Simulation summary

one-shot HSE06 on r²SCAN+rVV10 orbitals and geometries run on free-standing Hf0.5Zr0.5O2 slab (parent phase: polar orthorhombic Pca21, orientation: (100), cation layers: 6), polarization along c, alternating Hf/Zr cation planes, 26 Å² surface cell with 1 O added per face in a peroxo configuration (remark: not checked against measurements) finished: specific surface energy (mean of both faces, relative to the crystal and free O2 at 0 K) = 1.61 J m⁻², relative energy ΔE taking the bulk m-phase (P21/c) and isolated O2 at 0 K as zero = 493.6 meV per cation, ΔE_bulk of the parent phase relative to the m-phase (P21/c) = 66.1 meV per cation, peroxide formation energy per added O, referenced to the clean slab and O2 (negative = exothermic) = 0.254 eV, Δ(E_vac − E_VBM) relative to the bare film (bulk VBM, mean of the two faces) = -0.15 eV
HSE06 on r²SCAN+rVV10 geometries run on wurtzite GaN with Hf on 12.5% of the cation sites and compensating vacancies on 4.17% of the cation sites, stress-free, one quasi-random Ga40Hf6N48 cell, lowest unconstrained path found for polarization reversal in 48 formula units finished: theoretical band-gap energy (at the transition state) = 2.80 eV
HSE06 on r²SCAN geometries run on InGaZnO4 quenched into the amorphous state at 270 K ps⁻¹, O atom (bonded to 1 In, 1 Ga and 1 Zn; 2.62 Å from the defect) at an O vacancy (charge 0; the missing O was bonded to 2 In, 1 Ga and 1 Zn; nearest metals Ga at 1.6 Å, In at 1.9 Å, Zn at 2.0 Å, In at 2.3 Å and In at 3.6 Å) (remark: such values missed their lab check; a learned potential made the glass) finished: electric quadrupole coupling constant C_Q of the O-17 nucleus = 4.95 MHz
B2GP-PLYP-D3(BJ)//ωB97X-D3(BJ) run on gas-phase OH⁺ formation via e⁻ + AsO(OH)2 → AsO(OH) + OH⁺ + 2e⁻ (remark: not checked against measurements) finished: thermodynamic threshold energy at 0 K = 14.30 eV
r²SCAN with semicore states run on a-In–Ga–Zn–O with cation ratio In:Ga:Zn = 3:1:2, O atom (bonded to 1 In and 3 Zn at 1.98 to 2.20 Å), defect-free, melt-quenched sample 3 (remark: such values missed their lab check; a learned potential made the glass) finished: electric quadrupole coupling constant C_Q of the O-17 nucleus = -3.15 MHz
RPBE run on F segregated to the coincidence interface between Rh(111) and TiN(001), area per solute 1.00 nm², supercell with 16:11 surface cells, rotation angle 4.3°, in-plane strains in TiN of 2.4% and -0.8% (remark: not checked against measurements; an idealized interface, with no sites tried inside the TiN) finished: min E_seg vs. substitutional solute in bulk Rh (E_seg < 0: segregation favored) = -2.42 eV
transition-state theory on HSE06-D3(BJ)//r²SCAN+rVV10 run on amorphous MoO3, OH coverage 4.1 nm⁻² (native MoOx model), MoOF4 adsorbed, 1.46 nm² supercell (remark: not checked against measurements; one patch of a glass that a learned potential made) finished: Arrhenius parameter Ea of molecular desorption at 250 °C = 0.74 eV, log10[k_des,mol (s⁻¹)] at 150 °C = 8.0, log10[k_des,mol (s⁻¹)] at 250 °C = 9.7, log10[k_des,mol (s⁻¹)] at 350 °C = 10.9, log10[k_des,mol (s⁻¹)] at 450 °C = 11.7
r²SCAN on r²SCAN+rVV10 geometries run on bare TaC(100), surface C atom (bonded to 6 Ta; 2.2 Å below the surface's top heavy atom; one of 13 alike) finished: ground-state Bader charge of C = -1.91 e, QTAIM charge of C in the presence of the core hole, including the hole's charge = -1.86 e
r²SCAN+rVV10 run on otherwise H-saturated Si(110) surface, band of the bend of SiH bonded to three Si (mixed with the twist of SiH2 bonded to C and Si; 5 modes per cell) at the reacting site before the step SiH2CH3* → SiH* + CH4(g) (at two bonded surface atoms (Si-SiH2CH3 and Si-H)), cell area 1.3 nm² finished: harmonic vibrational frequency of the band's lowest mode = 609 cm-1, highest harmonic frequency in the band = 633 cm-1
HSE06+rVV10 on r²SCAN+rVV10 geometries run on Cs adatom on free-standing 1H-MoS2 monolayer with a θ = 21.8° 5-7 tilt GB featuring Mo-Mo bonds (remark: not checked against measurements) finished: Eb for penetration through the sheet, from the landing site = 7.00 eV
ωB97M-V//ωB97X-D3(BJ) run on gaseous TiI2, name: titanium diiodide finished: lowest-energy spin multiplicity = 3
HSE06-D3(BJ)//r²SCAN+rVV10 run on hydroxylated monoclinic-phase ZrO2 (001), bridging OH site density 7.5 per nm², reaction O-H* + Hf(NMe2)4 → O-Hf(NMe2)3* + HNMe2 (first ligand exchange), 1.07 nm² surface cell (remark: not checked against measurements; crowded by its periodic images) finished: adsorption energy before reaction (negative if bound) = -2.36 eV
ωB97M-V//ωB97X-D3(BJ) run on gaseous MeC≡CMe, name: 2-butyne finished: E(cation, optimized) − E(cation, neutral geometry) = -0.19 eV
r²SCAN+rVV10 run on (101) surface of α-cristobalite SiO2 with a single-silanol density of 4.9 nm⁻², N atom (in Cl2H3HfN2; bonded to 2 H, N and Hf) of the adsorbed product of the step O-HfCl3* + N2H4 → O-HfCl2(NHNH2)* + HCl (earlier: HfCl4 binds at O-H and loses Cl as HCl), θ = 0.61 nm⁻² (remark: the product may have lower forms) finished: interatomic distance between bonded N and H atoms = 1.01 Å, internuclear distance of the nitrogen-nitrogen bond = 1.44 Å, interatomic distance between bonded N and Hf atoms = 2.28 Å, height above the topmost non-hydrogen atom of the adsorbate-free surface = 2.3 Å
r²SCAN+rVV10 run on free-standing HfO2 slab (parent phase: polar orthorhombic Pca21, orientation: (111), cation layers: 8), 4 adsorbed H2O per face in a 45 Å² cell, negative face given 1 H⁺ taken from the positive face, polar direction c (remark: not checked against measurements; some molecules are loosely bound and turn easily; sensitive to the arrangement of H; the k-mesh can miss a band edge) finished: ionization energy at the positive polar face = 6.16 eV, ionization potential of the negatively polarized surface = 4.96 eV
ωB97M(2)//PBE0-D3(BJ) run on gas-phase reaction ZnCl(OtBu) → Zn(OtBu) + Cl finished: bond dissociation enthalpy, ΔH_298 = 437.6 kJ mol⁻¹
HSE06-D3(BJ) on r²SCAN+rVV10 geometries run on antiparallel 2L SnSe2 at the AbC AcB → AbC BaC sliding midpoint, P⊥ = 1 GPa, sites bottom → top, anions uppercase (remark: not checked against measurements; sensitive to the layer spacing, which this method didn't relax) finished: stacking energy (enthalpy) referenced to AbC AcB = 43.54 meV per unit cell
optB88-vdW//rev-vdW-DF2 run on CpH adsorbed on Al/Ni-terminated NiAl(110) precovered with 6.4 Al(CH3) per nm², surface cell area 0.94 nm² (remark: the same calculation in rev-vdW-DF2 missed its lab check on clean surfaces) finished: binding energy to the surface (negative if bound) = -0.37 eV
RPBE run on single copper atom on the clean, distorted (100) face of cubic TaN (remark: the same calculation in r2SCAN+rVV10 missed its lab check on barriers; a soft, vacancy-free slab, unlike the real crystal) finished: hopping diffusion barrier E_hop along the lowest-barrier direction = 0.071 eV, Ed (hopping, second easiest direction) = 0.221 eV
r²SCAN-D4//ωB97X-D3(BJ) run on gas-phase DEA reaction TiCl(OH)3 + e⁻ → Ti(OH)3⁻ + Cl (remark: not checked against measurements) finished: thermodynamic threshold energy at 0 K = 4.38 eV
r²SCAN on r²SCAN+rVV10 geometries run on bare W(110), Cl atom (bonded to 3 W of the surface; one of 2 alike) of reacted SiH2Cl2 (split into SiH2 (on W) and 2 × Cl (on W)), coverage 0.88 per nm² (remark: other products may be lower) finished: ground-state Bader charge of Cl = -0.63 e, QTAIM charge of Cl in the presence of the core hole, including the hole's charge = -0.13 e, core-hole-induced increase in the adsorbate's Bader electron count (overestimates CT) = 0.56, CLS_max − CLS_min for Cl 2p3/2 over like atoms (initial state) = 0.06 eV
r²SCAN+rVV10 run on Cl substituting for Co at the coincidence interface of Si-terminated CoSi2(111) with two sheets of graphene, 1 solute per 1.10 nm², 3:7 surface-cell coincidence, twist 10.9°, graphene strain 0.1% and 0.1% (remark: the same calculation in r2SCAN missed its lab check; an idealized interface, with no sites tried inside the graphene) finished: Rice-Wang change in cleavage work per impurity atom (negative when embrittling), impurity left on the CoSi2 side of the cleaved interface = -0.84 eV, ΔW_sep/A, solute on the CoSi2 fracture surface = -0.12 J m⁻²
r²SCAN + T-matrix and Boltzmann transport run on 4H-carborundum (No. 186), molybdenum-for-carbon substitution (Mo_C), 4H phase, 1×10²⁰ cm⁻³ of off-center Mo_C(h) in the +2 charge state, akin to a vacancy-interstitial complex, without electron-phonon scattering (remark: this method missed its lab check on dopants that give free carriers; the defect's scattering is probably a little low) finished: average defect scattering rate of 2 THz phonons from the force-constant difference alone = 0.72 ns⁻¹, average defect scattering rate of 3 THz phonons from the force-constant difference alone = 4.9 ns⁻¹, average defect scattering rate of 4 THz phonons from the force-constant difference alone = 36 ns⁻¹, average defect scattering rate of 6 THz phonons from the force-constant difference alone = 94 ns⁻¹, average defect scattering rate of 8 THz phonons from the force-constant difference alone = 180 ns⁻¹, average defect scattering rate of 12 THz phonons from the force-constant difference alone = 190 ns⁻¹
r²SCAN+rVV10//rev-vdW-DF2 run on dissociation of adsorbed CH3CN into adsorbed CH2CN and H on the Co/Si-terminated CoSi(100) surface (remark: the same calculation in rev-vdW-DF2 missed its lab check; the slab's lower magnetic state isn't used) finished: barrier height from the adsorbed reactant to the transition state = 1.19 eV, transition-state energy referenced to the vapour-phase reactant = -0.33 eV